With G0W0@ωB97X-D3(BJ)//ωB97X-D3(BJ), we obtain for gaseous SiH(NMe2)3 (name: tris(dimethylamino)silane (3DMAS)) a binding energy of the occupied level numbered 13 from the HOMO, degenerate sets counted once of 17.4 eV.
With G0W0@ωB97X-D3(BJ)//ωB97X-D3(BJ), we obtain for gaseous AsH2(NEt2) (name: (diethylamino)arsine) (remark: not checked against measurements) a binding energy of the occupied level numbered 13 from the HOMO, degenerate sets counted once of 20.6 eV, a binding energy of the occupied level numbered 14 from the HOMO, degenerate sets counted once of 20.6 eV, a binding energy of the occupied level numbered 15 from the HOMO, degenerate sets counted once of 23.1 eV, a binding energy of the occupied level numbered 16 from the HOMO, degenerate sets counted once of 24.4 eV and a binding energy of the occupied level numbered 17 from the HOMO, degenerate sets counted once of 27.7 eV.
With G0W0@ωB97X-D3(BJ)//ωB97X-D3(BJ), we obtain for gaseous TaF5(thf) (name: pentafluoro(tetrahydrofuran)tantalum) (remark: not checked against measurements) a binding energy of the occupied level numbered 13 from the HOMO, degenerate sets counted once of 16.4 eV, a binding energy of the occupied level numbered 14 from the HOMO, degenerate sets counted once of 16.7 eV, a binding energy of the occupied level numbered 15 from the HOMO, degenerate sets counted once of 16.9 eV, a binding energy of the occupied level numbered 16 from the HOMO, degenerate sets counted once of 18.4 eV, a binding energy of the occupied level numbered 17 from the HOMO, degenerate sets counted once of 18.7 eV and a binding energy of the occupied level numbered 18 from the HOMO, degenerate sets counted once of 21.1 eV.
With G0W0@ωB97X-D3(BJ)//ωB97X-D3(BJ), we obtain for gaseous MoFCl2 (name: dichlorofluoromolybdenum) (remark: not checked against measurements) a binding energy of the occupied level numbered 13 from the HOMO, degenerate sets counted once of 16.1 eV, a binding energy of the occupied level numbered 14 from the HOMO, degenerate sets counted once of 16.4 eV, a binding energy of the occupied level numbered 15 from the HOMO, degenerate sets counted once of 25.0 eV and a binding energy of the occupied level numbered 16 from the HOMO, degenerate sets counted once of 36.1 eV.
Calculations on gaseous BCl2(NHtBu) (name: (tert-butylamino)dichloroborane) with G0W0@ωB97X-D3(BJ)//ωB97X-D3(BJ) yield a binding energy of the occupied level numbered 13 from the HOMO, degenerate sets counted once of 15.8 eV, a binding energy of the occupied level numbered 14 from the HOMO, degenerate sets counted once of 15.8 eV, a binding energy of the occupied level numbered 15 from the HOMO, degenerate sets counted once of 16.6 eV, a binding energy of the occupied level numbered 16 from the HOMO, degenerate sets counted once of 17.9 eV and a binding energy of the occupied level numbered 17 from the HOMO, degenerate sets counted once of 19.3 eV.